* chalcopyrite AgAlS2 [I-42d]: r2SCAN+D4 formation energy -0.9 eV/atom
* K2TaO2(PO4) [Pnma]: HSE computed band gap 5.0 eV
* spinel ZnSc2S4: HSE magnetic moment 0.0 μB/atom
* K3CuAu2Bi2 [C2/m]: HSE computed least direct gap 1.29 eV